Q: What does r2SCAN+rVV10 give for a neutral V(Zn) center in LaZn3As3 (No. 62)?
A: The vacancy-induced change in total magnetic moment is 0.00 μ_B.

Task: estimate the DFT (r2SCAN) result for RbGd2CuSe4 (No. 63).
Answer: net magnetic moment μ 0.00 μB per atom

Task: estimate the DFT (r2SCAN) result for a (10-14) slab of TiTaC2 (No. 166).
Answer: r2SCAN-calculated hydrogen adsorption energy ΔE_H 0.13 eV, r2SCAN-calculated nitrogen adsorption energy ΔE_N 0.23 eV and difference in adsorption energies (H minus N) at the r²SCAN level -0.099 eV

Task: estimate the HSE06+D3 result for CuAuInAlSe4 (No. 82).
Answer: calculated band gap 1.07 eV

Q: What does DFT (r2SCAN) give for Fe3Pt4Cu (No. 123) (elements: metals)?
A: The lowest E_f (antisite pair) is -0.02 eV.

Q: What does r2SCANh give for Zn8InO5(BO3)2(OH)3 (C2)?
A: The heat of formation is -1.65 eV per atom.

Q: What does band alignment (HSE06, as a correction to r2SCAN+rVV10) give for the (010) surface of wolframite-type ScNbO4 (P2/c)?
A: The lower of the electron and hole barrier heights from silicon calculated with HSE06 is 1.39 eV, the HSE06 valence band offset Ev(Si) − Ev(material) for the most stable surface is 2.61 eV and the electron barrier height Φe from Si at the most stable surface calculated with HSE06 is 1.39 eV.

Task: estimate the hybrid DFT (HSE06) result for In2SiTe4 (No. 82).
Answer: calculated band gap 0.62 eV

Task: estimate the DFT (r2SCAN) result for HfTeO5 (No. 9).
Answer: volumetric mass density 7.67 g/cc, formation energy with respect to competing phases 91 meV atom⁻¹ and cohesive energy of the solid 5.36 eV per atom

Task: estimate the DFT (r2SCAN) result for the (021) surface of M-YTaO4 (C2/c) (against: SiC).
Answer: ionisation energy I at the semilocal level 7.17 eV and semilocal electron affinity χ = E_vac − EC 2.54 eV

Task: estimate the DFT (r2SCAN) result for Zn17CoW18N36 (P-3m1).
Answer: shear modulus μ 120 GPa and Young's modulus 317 GPa

Task: estimate the optB86b-vdW result for AgBiSCl2 (No. 63).
Answer: volumetric mass density 5.83 g/cc and formation energy with respect to competing phases -18 meV atom⁻¹

Task: estimate the DFT (r2SCAN) result for a (1 1 2) slab of LaIn2 (No. 74).
Answer: surface energy per unit area 0.78 J m-2

Q: What does r2SCAN+rVV10 give for LaSnBi (No. 129)?
A: The net magnetic moment μ is 0.00 μB per atom.

Q: What does DFT (r2SCAN) give for Sr2BN2F (Pnma)?
A: The volumetric mass density is 3.94 g/cc, the formation energy with respect to competing phases is -18 meV atom⁻¹ and the cohesive energy of the solid is 5.42 eV per atom.
Experiment gives Sr2BN2F (orthorhombic) a density of 3.933 g/cm³ (X-ray density).

Task: estimate the HSE06, as a correction to r2SCAN+rVV10 result for the (010) surface of TaNb3V4O20 (Pm).
Answer: ionisation energy calculated with HSE06 9.57 eV and depth of the HSE06 conduction band minimum below the vacuum level 6.24 eV

Task: estimate the DFT (r2SCAN) result for the (041) surface of Y2Ni4Ga3 (Cmce) (no spin).
Answer: surface energy per unit area 1.48 J m-2

Q: What does DFT (r2SCAN) give for a (1 0 -1) slab of BaSr5O6 (No. 12)?
A: The surface energy per unit area is 0.56 J m-2.

Task: estimate the DFT (r2SCAN) result for Tb5Zn4Tl (No. 166).
Answer: V/N 23.6 A^3/atom

Task: estimate the DFT (r2SCAN) result for NaGaSiO4 (No. 173).
Answer: high-frequency dielectric constant ε∞ (r2SCAN) 2.57

Task: estimate the r2SCAN+rVV10 result for Mg2GaCr3S8 (R-3m).
Answer: calculated band gap 1.82 eV

Q: What does DFT (r2SCAN) give for a (0 0 1) slab of Pb8Zr4Ti3SnO24 (No. 107) (remark: may be polar)?
A: The surface energy per unit area is 0.90 J m-2.

Task: estimate the r2SCAN+rVV10 result for Sm16MoZn7Sb32 (No. 121).
Answer: shear modulus μ 33 GPa and Young's modulus 84 GPa

Task: estimate the r2SCAN+rVV10 result for the (-111) surface of CsSnTeSe2 (P-1).
Answer: surface energy per unit area 0.31 J m-2